Formula  Space group  Case  Method  Remark  Result
Ca3MgO4 (calcium magnesium oxide)  No. 47  As_O center (site 2 of 3), sublattice concentration 1/16  TM  -  total magnetization of the cell 1 Bohr magnetons; highest spin moment of any atom 0.353 Bohr magnetons
InAlTe3 (indium aluminum telluride)  No. 9  Cd_Al center, sublattice concentration 1/6  r²SCAN+D3(BJ)-ATM  -  total magnetization of the cell 0.930 Bohr magnetons; highest spin moment of any atom 0.234 Bohr magnetons
Hf4 S3 Se7 Sn1  No. 156  P_Se center (site 1 of 7), doped with 14.3% phosphorus  rVV10  doubtful  total magnetization of the cell 0.098 Bohr magnetons; highest spin moment of any atom 0.036 Bohr magnetons
monoclinic GdNbO4  -  Eu_Gd center, sublattice concentration 1/4  vdW-DF-cx+U  -  total magnetization of the cell 27 Bohr magnetons; highest spin moment of any atom 6.842 Bohr magnetons
Na2Ti6O13  C2/m  neutral Ti-on-Na antisite, 42-atom cell  DFT-PBEsol  -  total magnetization of the cell 2.994 Bohr magnetons; highest spin moment of any atom 0.927 Bohr magnetons
double perovskite Ba2ZnWO6  -  vanadium atom occupying a W lattice site, sublattice concentration 1/4  mBJ  doubtful  total magnetization of the cell 1 Bohr magnetons
BiF3  Pnma  neutral F vacancy (3-fold site), 32-atom cell  DFT (r2SCAN)  -  total magnetization of the cell 1 Bohr magnetons; highest spin moment of any atom 0.164 Bohr magnetons
Al1 As2 Ga7 P6  No. 35  Si_As center, sublattice concentration 1/4  DFT-PBEsol  doubtful  total magnetization of the cell 0.257 Bohr magnetons; highest spin moment of any atom 0.054 Bohr magnetons